Computed values

Q: What does harmonic transition-state theory on r2SCAN+rVV10//rev-vdW-DF2 give for the step Ir(acac)(CO)2* → Ir(CO)2* + acac* on an Ir(211) slab carrying 7.7 preadsorbed CO per nm² (1.82 nm² cell, acac: acetylacetonate) (remark: the same calculation in rev-vdW-DF2 missed its lab check on clean surfaces' barriers; may be too fast, as any rise to the separated fragments isn't counted)?
A: The log10 of the reactive sticking coefficient at 300 °C, neglecting site blocking by the layer is 0.0.

Q: What does harmonic transition-state theory on r2SCAN+rVV10//rev-vdW-DF2 give for the reaction CH3CH(CH3)OH* → CH3C(CH3)OH* + H* on Ru(0001) precovered with 9.8 CO per nm² (1.02 nm² cell) (remark: the same calculation in rev-vdW-DF2 missed its lab check on clean surfaces' barriers; the barrier may be too high, as the path starts above the reactants' lowest state; the barrier may be too low, as DFT didn't follow the whole path; any barrier to entering the layer is left out; may be too fast, as any rise to the separated fragments isn't counted)?
A: The log10 of the reactive sticking coefficient at 300 °C, neglecting site blocking by the layer is -3.1.

Q: What does harmonic transition-state theory on optB88-vdW//rev-vdW-DF2 give for *HCOOH → *CHOH + *O on Mo(321) predosed with chlorine to 7.2 atoms nm⁻² (1.11 nm² cell) (remark: the same calculation in rev-vdW-DF2 missed its lab check on clean surfaces' barriers; the layer rearranges into a higher form than its reference, and a lower one may exist; any barrier to entering the layer is left out)?
A: The log10 of the reactive sticking coefficient at 300 °C, neglecting site blocking by the layer is 0.0.

Task: estimate the harmonic transition-state theory on r2SCAN+rVV10//rev-vdW-DF2 result for the reaction Rh(Me-amd)(CO)2* → Rh(CH3NC(CH3)NCH2)(CO)2* + H* on Rh(111) precovered with 10.2 H per nm² (1.57 nm² cell, Me-amd: N,N'-dimethylacetamidinate) (remark: the same calculation in rev-vdW-DF2 missed its lab check on clean surfaces' barriers; the slab's lower magnetic state isn't used; may be too fast, as any rise to the separated fragments isn't counted).
Answer: log10 of the reactive sticking coefficient at 300 °C, neglecting site blocking by the layer 0.0

Task: estimate the harmonic transition-state theory on rev-vdW-DF2 result for the reaction Al(CH3)2Cl* → Al(CH3)2* + Cl* on Al/Sc-terminated Al3Sc(111) precovered with 16.4 Al per nm² (1.16 nm² cell) (remark: this method missed its lab check on clean surfaces' barriers; the surface itself rearranges; may be too fast, as any rise to the separated fragments isn't counted).
Answer: log10 of the reactive sticking coefficient at 300 °C 0.0

Q: What does harmonic transition-state theory on optB88-vdW//rev-vdW-DF2 give for the reaction Ni(acac)2* → Ni(acac)* + acac* on Ni/Si-terminated NiSi(111) precovered with 2.6 N(CH3)2 per nm² (1.54 nm² cell, acac: acetylacetonate) (remark: the same calculation in rev-vdW-DF2 missed its lab check on clean surfaces' barriers; the layer rearranges into a higher form than its reference, and a lower one may exist; a lower path may have been missed; any barrier to entering the layer is left out; may be too fast, as any rise to the separated fragments isn't counted; DFT didn't follow the whole path)?
A: The log10 of the reactive sticking coefficient at 300 °C, neglecting site blocking by the layer is 0.0.

Task: estimate the harmonic transition-state theory on optB88-vdW//rev-vdW-DF2 result for the elementary step MoI4* → MoI3* + I* on the Si termination of tetragonal MoSi2(112) at 7.3 nm⁻² H precoverage (1.24 nm² cell) (remark: the same calculation in rev-vdW-DF2 missed its lab check on clean surfaces' barriers; the surface itself rearranges; the layer rearranges into a higher form than its reference, and a lower one may exist; may be too fast, as any rise to the separated fragments isn't counted).
Answer: log10 of the reactive sticking coefficient at 300 °C, neglecting site blocking by the layer 0.0

Task: estimate the harmonic transition-state theory on r2SCAN+rVV10//rev-vdW-DF2 result for the reaction Ru(chd)(CO)3* → Ru(chd)(CO)2* + CO* on Al-terminated RuAl(100) precovered with 22.3 Ru per nm² (1.61 nm² cell, chd: 1,3-cyclohexadiene) (remark: the same calculation in rev-vdW-DF2 missed its lab check on clean surfaces' barriers; the barrier may be too high, as the path starts above the reactants' lowest state; may include the slab's own magnetism; the search may have missed a lower arrangement of the layer; may be too fast, as any rise to the separated fragments isn't counted).
Answer: log10 of the reactive sticking coefficient at 300 °C 0.0

Task: estimate the harmonic transition-state theory on RPBE//rev-vdW-DF2 result for the reaction Ti(CH3)2Cp2* → Ti(CH3)Cp2* + CH3* on Si-terminated C54-TiSi2(111) precovered with 13.2 H per nm² (1.82 nm² cell) (remark: the layer has a lower arrangement that the search missed; the surface itself rearranges; counts from the reactant's rearranged layer; the top may be too high, as its layer is in a higher form than the reactant's; the search may have missed a lower arrangement of the layer; may include a further rebuilding of the surface; any barrier to entering the layer is left out; only an estimate, as no saddle converged; may be too fast, as any rise to the separated fragments isn't counted).
Answer: log10 of the reactive sticking coefficient at 300 °C, neglecting site blocking by the layer -16.1